First-principles data

Within r2SCAN meta-GGA, Zn on Al's site in α-Al2O3 in R-3c (charge -1) is found to have a Bader charge of Al (one atom 3.6 Å from the defect's centre) of 2.52 e.